Simulation summary

crystal  space group  system  functional  remark  result
a-Hf2Si2O5N2  -  reaction Hf-O + HBr → Hf-Br + H-O of one molecule with one Hf-O bond, at one 2.01 Å bond picked for a low transition state, with the attacked Hf bonded to 5 O and 1 N, and the leaving O to 1 Si and 2 Hf at angles of 94° and 162° to the bond  PBE0-D3(BJ) on r2SCAN+rVV10 geometries  a learned potential made the glass; the molecule falls apart with no barrier  calculated Γ–Γ gap of the periodic cell in the product configuration 5.13 eV
As at the Σ3 (111)[1-10] symmetric tilt grain boundary in bcc Mo  -  most stable interstitial site, one solute atom per 0.69 nm²  r²SCAN  this method missed its lab check  segregation energy relative to a substitutional site in bulk Mo (negative = favorable segregation) -0.82 eV
hexagonal Al0.67Sc0.33N (layered, basal planes fixed flat) with site occupancies of 4.17% Si (cation) and 4.17% C (anion)  -  stress-free, one quasi-random Al30Sc16Si2C2N46 cell  r2SCAN+rVV10  -  effective coordination of Al atoms 4.5; average bond length l_av of Al 1.975 Å; effective coordination of Sc atoms 4.8; average bond length l_av of Sc 2.112 Å; effective coordination of Si atoms 4.1; average bond length l_av of Si 1.851 Å
O diffusion into the Si/Ti-terminated TiSi(210) surface  -  axes b < c < a, the most weakly bound atom of an adsorbed layer of 5.1 O atoms/nm² (5 per cell), with the others left on the surface, from its most stable site on the surface to that up to 2.15 Å deep  BEEF-vdW on rescaled rev-vdW-DF2 geometries  not checked against measurements; the saddle leads to a state with a displaced host atom  effective barrier for the overall process, ZPE not included 1.87 eV
InGaZnO4  P2/m  Sn on In's site next to W on In's site, with its cations ordered, on the In site with 6 O neighbours at a mean 2.19 Å and the In site with 6 O neighbours at a mean 2.19 Å, net spin 1 μB at charge +3 and 2 μB at charge +2, in a metastable form at charge +3  r2SCAN + one-dimensional multiphonon theory with HSE06 coupling  the pair isn't bound at some charges; from an extrapolated curve; such values missed their lab check badly, and real capture can be far faster  electron capture cross section by direct multiphonon emission at 300 K for the defect in charge state +3 5.6e-15 cm²
gaseous Cu(nacnac)(SMe2)⁺  -  doublet, cation of: (dimethyl sulfide)(N,N'-dimethyl-2,4-pentanediiminato)copper  ωB97X-D3(BJ)  -  ZPE 7.396 eV
CH2CH2OH/Ru(0001) precovered with dmbd at a density of 1.3 nm⁻²  -  1.59 nm² cell, dmbd: 2,3-dimethylbutadiene  RPBE//rev-vdW-DF2  the same calculation in rev-vdW-DF2 missed its lab check on clean surfaces  energy of formation from CH4(g), H2O(g) and H2(g) 2.72 eV
Si DB (back bonds: 2 Ge, 1 O) near the HfO2/SiO2/Si0.75Ge0.25(001) interface (Si0.75Ge0.25 pseudomorphic to Si)  -  0.4 Å into the Si0.75Ge0.25 from interface 4, the lower (001) face of Si0.75Ge0.25 against SiO2, total charge 0, reaction: Si• + HF → Si-F + H  LC-ωPBE  one path at one site in one model; an end point may not be fully relaxed; not checked against measurements  reaction energy referenced to isolated reactants, with the products fully separated -0.47 eV
amorphous In-Ga-Zn oxide (In:Ga:Zn = 2:1:2)  -  O atom (of those within 4 Å) whose 1s level changes most at an O vacancy holding one H (charge -1; with two electrons trapped on metals)  LAK on r2SCAN geometries  such values missed their lab check; a learned potential made the glass; most sites may ionize in a larger cell; some sites aren't minima in HSE06; some sites include a lasting rearrangement of the glass; most sites are probably less stable than at charge +1  mean abs(C_Q) of ¹⁷O over 25 sites 3.28 MHz; smallest absolute ¹⁷O NQCC (C_Q) of 25 oxygen sites 1.53 MHz; largest absolute ¹⁷O quadrupole coupling constant C_Q among 25 sites 5.95 MHz; 1σ spread in the magnitude of C_Q(¹⁷O) across 25 sites 1.10 MHz; 3-site mean of the magnitude of C_Q = eQV_zz/h for O-17 bound to 3 In and 1 Zn 1.93 MHz; mean abs(C_Q) of ¹⁷O over 3 sites coordinated by 1 In, 1 Ga and 1 Zn 4.24 MHz
beta-Ga2O3  C2/m  Cd on Ga's site, octahedral Ga site, charge -1, no free-carrier scattering, 1e20 defects/cm³, averaged over directions  r2SCAN + T-matrix and Boltzmann transport  this method missed its lab check on dopants that give free carriers; the defect's scattering is probably a little low  LTC at 300 K with a 20 nm boundary MFP 5.37 W/m·K; LTC at 300 K with a 100 nm boundary MFP 8.30 W/m·K; LTC at 300 K with a 1000 nm boundary MFP 12.4 W/m·K
sapphire (aluminum oxide)  -  Ag_i defect, net spin 1 μB at charge +2 and 0 μB at charge +1  HISS  the same atoms are lower as another defect  ΔQ in the one-dimensional configuration coordinate diagram (+2/+1) 1.40 amu^½ Å; largest shift in atomic position between the relaxed +2 and +1 charge states 0.12 Å
clean Cu(111)  -  C atom (bonded to 2 C, and to 3 Cu of the surface; one of 2 alike) of intact adsorbed 3-hexyne, coverage 0.67 per nm²  r2SCAN+rVV10  -  length of the shortest carbon–carbon bond 1.37 Å; maximum bond distance r_max(C–C) 1.52 Å; shortest C(adsorbate)–Cu(surface) bond length 2.06 Å; maximum C–Cu bond distance to the substrate 2.12 Å; height above the topmost non-hydrogen atom of the adsorbate-free surface 1.5 Å
LaCl3(10-10) slab  -  reaction La(CF3COO)2* + Cl* + CF3COOH(g) → La(CF3COO)3* + HCl(g) at a top La atom (originally bonded to 8 Cl), 1.96 nm² cell  RPBE//r2SCAN+rVV10  not checked against measurements  reaction energy of the ligand's uptake 0.52 eV
clean monoclinic ZrO2(-111) surface  -  O atom (in CH3O; bonded to C, and to 2 Zr of the surface) of reacted SiMe3(OMe) (split into C3H9Si (on O) and CH3O (on Zr)), coverage 0.75 per nm²  HSE06 ΔSCF on r2SCAN+rVV10 geometries  not checked against measurements; other products may be lower  core-level O 1s binding-energy shift (relative to O bonded to C and Si in gaseous SiMe3(OMe)) -1.59 eV
2H-aluminum nitride  -  Zr_Al-Zr_Al associate, in its lowest form at each charge  HSE06  the spin is unsure; not checked against measurements  (0/-1) thermodynamic transition level above the valence band edge 4.75 eV; pressure coefficient of the energy separation from the VBM up to the (0/-1) level 6 meV/GPa; linear pressure coefficient of E_CBM − ε(0/-1) 38 meV/GPa
additional ruthenium atom in the amorphous As2Se3 matrix  -  charge -1, Fermi level at mid-gap, mean over cells' lowest sites  r2SCAN+rVV10 on r2SCAN geometries  not checked against measurements; a learned potential made the glass; the guest binds to a flaw of the glass in some cells  E_sol (ref. bulk Ru) -0.28 eV; solution energy with a gas-phase Ru atom as reference -6.95 eV
Si  P63/mmc  O on Si's site at the I3 (T2) stacking fault on (0001), charge 0  HSE06 on r2SCAN geometries (VASP)  not checked against measurements  segregation energy at the site closest to the fault plane (negative = bound) 0.020 eV; ΔE_seg (most favorable site near the fault, negative = segregation favored) 0.000 eV
single-layer AgAlP2Se6 with the CuInP2S6 structure  -  relaxed from a polar start, dipole pointing up  HSE06 on r2SCAN+rVV10 geometries  not checked against measurements; it has no polar well  valence band maximum relative to the vacuum above (at M) -6.087 eV; conduction band edge at Γ with respect to the vacuum level above the slab -3.624 eV
I-covered (4.9 atoms/nm²), Al/Rh-terminated RhAl(110) surface with one H adatom added  -  1.01 nm² cell  r2SCAN+rVV10//rev-vdW-DF2  the same calculation in rev-vdW-DF2 missed its lab check on clean surfaces  formation energy relative to H2(g) -0.46 eV; adsorption energy difference from the bare surface (positive if weaker) 0.14 eV
MoP  P-6m2  Ir migration by the vacancy mechanism, on P's site, paired with a vacancy of P, rich limits set by the pure elements or spontaneous vacancies, ignoring other compounds  optB86b-vdW on r2SCAN geometries  the same calculation in r2SCAN missed its lab check; an upper bound; diffusion in real samples may be far faster  activation energy of diffusion with equilibrium vacancies, Mo-rich 3.17 eV; activation energy of diffusion with equilibrium vacancies, P-rich 4.54 eV
process H2O + Ge(OH)2(GeH3)(OGeH3) → GeH3(OH) + Ge(OH)3(GeH3) in the aqueous phase  -  undissociated molecules at 1 mol/L in pure water, no explicit solvent  ωB97M-V/SMD//B3LYP-D4  checked against only a few measurements  reaction free energy at 25 °C -4.4 kJ/mol; reaction electronic energy 12.0 kJ/mol
an As vacancy near the interface of pseudomorphic In0.5Al0.5As on In0.5Ga0.5As(001)  -  2.2 Å into the In0.5Al0.5As from interface 1, at a site bonded to 2 Al + 2 In  HISS  one site in one model; includes a wider rearrangement of the stack; the same calculation in HSE06 missed its lab check  effective correlation energy U_eff at charge state -1 0.46 eV
adsorbed cyclo-CCHCH2CHCCHCH2CH on the (111) surface of platinum  -  -  rev-vdW-DF2  -  net charge of the adsorbed species by Bader analysis -0.01 e; work function change upon adsorption at one adsorbate per 1.29 nm² -1.19 eV; highest unscaled harmonic adsorbate frequency ω_max 2984 cm⁻¹
a free-standing (010) film of 6 cation layers cut from polar orthorhombic (Pca21) HfO2  -  polar axis c, at -3% biaxial strain, bare  r2SCAN on r2SCAN+rVV10 geometries  not checked against measurements; it may have no barrier to the lower form; only metastable  γ_surf (mean of both faces, relative to the equally strained crystal) 2.06 J/m^2; energy with respect to strain-free monoclinic bulk (P21/c) 691.7 meV per cation; magnitude of the vacuum potential step across the slab 0.00 eV